Calculated properties

| crystal | space group | system | method | remark | result |
|---|---|---|---|---|---|
| PdCo8 | I4/mmm, no. 139 | biaxial ε_∥ = +1%, (001) plane | MEAM (force field) | - | lowest optical phonon at the zone centre (negative if imaginary) 148.3 cm⁻¹ |
| HfTiSi2S8 | I-4m2 | - | DFT-LDA | - | electron effective mass 1.64 electron masses |
| CdGa2SiN4 | I-42m, no. 121 | P = 10 GPa | DFT (PBEsol) | - | computed smallest direct gap 2.178 eV |
| ScGe2TaO6 | Amm2 | - | PET-OMAD-S (machine-learned potential) | - | shear modulus (Hill average) 34.75 GPa; Young's modulus (Hill average) 93.92 GPa; Poisson's ratio (Hill average) 0.351; longitudinal speed of sound in a polycrystal 5.080 km/s; transverse speed of sound in a polycrystal 2.431 km/s; elastic Debye temperature 344.5 K |
| beryllium telluride | P-3m1, no. 164 | - | PET-MAD-S 1.6+D3(BJ) (machine-learned potential) | - | mean lattice thermal conductivity at 300 K 17.39 W/(m K); lattice thermal conductivity across the c axis at 300 K 24.86 W/(m K); lattice thermal conductivity along the c axis at 300 K 2.445 W/(m K); mean lattice thermal conductivity at 300 K with a single isotope of each element 18.89 W/(m K) |
| Rb4I3BrF4 | Amm2, no. 38 | uniaxially strained by +0.5% along [001] | r2SCAN meta-GGA | - | computed smallest direct gap 2.024 eV |
| PdPt5Ag2 | P2/m, no. 10 | - | EAM (force field) | - | transverse speed of sound in a polycrystal 1.766 km/s; elastic Debye temperature 239.6 K |
| Cu3VS3Se | R3m, no. 160 | uniaxially strained by -0.75% along [11-20] | PET-OMat-S (machine-learned potential) | - | volume 20.3 Å³ per atom |
| InGa4AlAs6 | P3m1, no. 156 | - | TASK | - | electron effective mass 0.09 electron masses |
| manganese(II) sulfide | I-4m2, no. 119 | - | SevenNet-0 (machine-learned potential) | doubtful | highest zone-centre vibration of the computed cell 273.3 cm⁻¹ |
| Ti2NiPd | P4mm, no. 99 | - | r2SCAN meta-GGA | - | density of states within about 0.2 eV of the Fermi level 1.072 states/eV per atom; mean Fermi velocity 2.200 10⁵ m/s |
| B6AsN5 | P31m, no. 157 | - | r2SCAN meta-GGA | - | density 4.100 g/cm³; mean distance to the nearest neighbour 1.629 Å; lattice constant a 4.682 Å; lattice constant c 4.477 Å; mean distance from N to its 4 nearest neighbours 1.623 Å; mean distance from As to its 4 nearest neighbours 1.911 Å |
| La2IrAg | P4/mmm, no. 123 | - | r²SCAN+D3(BJ)+SOC | - | density of states within about 0.2 eV of the Fermi level 0.695 states/eV per atom; mean Fermi velocity 5.623 10⁵ m/s |
| HfTiCu | P4/nmm, no. 129 | - | MACE-MPA-0 (machine-learned potential) | - | elastic constant C44 71.93 GPa; Poisson's ratio (Hill average) 0.317; longitudinal speed of sound in a polycrystal 4.352 km/s; transverse speed of sound in a polycrystal 2.252 km/s; elastic Debye temperature 290.9 K |
| CaMgAu2 | P4/mmm, no. 123 | strained +2.4% in shear between [100] and [001] | DFT-LDA | - | density of states within about 0.2 eV of the Fermi level 0.394 states/eV per atom; mean Fermi velocity 8.241 10⁵ m/s; energy relative to the unstrained cell 1.067 meV/atom; shear stress 0.787 GPa |
| CsAgHfF6 | P312 | - | HSE06 hybrid DFT | - | volume 22.8 Å³ per atom |
| LuAlBr2Cl4 | P1, no. 1 | - | PET-OMat-S+D3(BJ) (machine-learned potential) | - | shear modulus (Hill average) 8.27 GPa; Young's modulus (Hill average) 21.33 GPa; highest zone-centre vibration of the computed cell 348.9 cm⁻¹; energy of mixing from LuAlCl6 and LuAlBr6 in the C2 structure 1.874 meV/atom; Poisson's ratio (Hill average) 0.289 |
| NbWS3Te | P3m1, no. 156 | - | HSE06+D3(BJ) | - | lowest optical phonon at the zone centre (negative if imaginary) 35.83 cm⁻¹ |
| Sc2GaN3 | P2/m, no. 10 | at the lattice parameters of Sc2AlN3 | HSEsol | - | computed band gap 1.57 eV |
| rock-salt indium(III) nitride | - | uniaxially strained by +1% along [111] | DFT-LDA | - | energy relative to the unstrained cell 1.147 meV/atom; uniaxial stress, positive in tension 3.157 GPa |
| NaCaYF6 | P3 | - | HISS | - | computed smallest direct gap 11.11 eV; shear modulus (Hill average) 48.73 GPa; Young's modulus (Hill average) 123.2 GPa; elastic constant C11 144.8 GPa; elastic constant C12 52.37 GPa; elastic constant C13 56.64 GPa |
| SrCa2SnO | P4/mmm | - | MACE-MPA-0 (machine-learned potential) | without LO-TO splitting | highest zone-center phonon 281 cm⁻¹ |
| Sc2PtGa3 | P3m1 | - | PET-MAD-S 1.6 (machine-learned potential) | - | volume 18.0 Å³ per atom |
| LiCuIn2Te3Se | Cm, no. 8 | - | GW (G0W0 from HSE06) | - | computed band gap 1.24 eV |